{"formula": "Li3Ag4Fe2Cr3O16", "sg": "Cm, monoclinic", "xc": "r²SCAN+U", "crystal density [g/cm³]": 4.93}
{"formula": "stibnite Sb2S3", "sg": "Pnma, orthorhombic", "xc": "strained cells' levels (r²SCAN, without spin-orbit coupling)", "hole deformation potential Ξ_h [eV]": 2.5}
{"formula": "LaScPd2Bi2", "sg": "R3m, rhombohedral", "case": "temperature: 300, bands: hse06, doping: 20", "xc": "Boltzmann transport with scattering in proportion to the density of states (r²SCAN's bands fitted to HSE06's, with spin-orbit coupling)", "thermoelectric power for 10²⁰ electrons/cm³ at 300 K assuming a relaxation time inversely proportional to the density of states [μV K⁻¹]": -185, "thermoelectric power for 10²⁰ holes/cm³ at 300 K in the DOS scattering model [μV K⁻¹]": 35}
{"formula": "NiTiSi2O7", "sg": "P1, triclinic", "xc": "r²SCAN+U", "atomic volume [Å³ per atom]": 11}
{"formula": "ZnGa2SnN4", "sg": "P-42m", "case": "temperature: 300, grain: 20", "xc": "hybrid DFT (HSE06)", "largest principal value of the lattice thermal conductivity tensor at 300 K (HSE06, phonon BTE) [W/(m K)]": 77.71, "directionally averaged lattice thermal conductivity κ_L of the isotopically pure crystal at 300 K from the HSE06 phonon BTE [W/(m K)]": 91.66, "four-phonon scattering fraction for heat-carrying phonons at 300 K (BTE, HSE06) [%]": 3.8, "MFP below which phonons contribute 50% of κ_lat at 300 K (HSE06, BTE) [nm]": 244.4, "a-axis lattice thermal conductivity at 300 K (BTE, HSE06) [W/(m K)]": 77.71, "κ_lat along the b axis at 300 K from the phonon Boltzmann equation in HSE06 [W/(m K)]": 77.71}
{"formula": "HOF", "sg": "P212121, orthorhombic", "xc": "r²SCAN+rVV10", "E_f [eV/atom]": -0.5}
{"formula": "TlCu3Sc2S5", "sg": "Cmcm, orthorhombic", "xc": "DFT (r2SCAN)", "bulk modulus B_0 [GPa]": 73}
{"formula": "HgVO3", "sg": "P-1, triclinic", "xc": "DFT (r2SCAN)", "shear elastic modulus [GPa]": 16, "tensile modulus [GPa]": 42}
{"formula": "Mg30ZnCrO32", "sg": "P4/mmm, tetragonal", "xc": "r²SCAN+U", "atomic volume [Å³ per atom]": 9}
{"formula": "BiCu2O4", "sg": "I41/a", "xc": "r²SCAN+U with the gap of HSE06, with independent particles", "film extinction coefficient at 193 nm": 1.15, "film refractive index at 193 nm": 2.27}
{"formula": "Zr4Mo3Re3Tc2", "sg": "P-6m2", "xc": "DFT (PBEsol)", "shear elastic modulus [GPa]": 55, "tensile modulus [GPa]": 152}
{"formula": "Ba2C6N", "sg": "P-3m1", "xc": "DFT (r2SCAN)", "bulk modulus B_0 [GPa]": 109}